First-principles data

HSE06 run on diamond cubic Si in Fd-3m, Pt on Si's site next to Sb on Si's site, charge 0, spin 1/2, about Cs symmetry, nucleus: Sb with 3 Si at 2.52 to 2.53 Å and 1 Pt at 2.55 Å, part of the defect, 2.55 Å from the atom with the most spin finished: net f spin on the atom (in its PAW sphere) = 0.001 electrons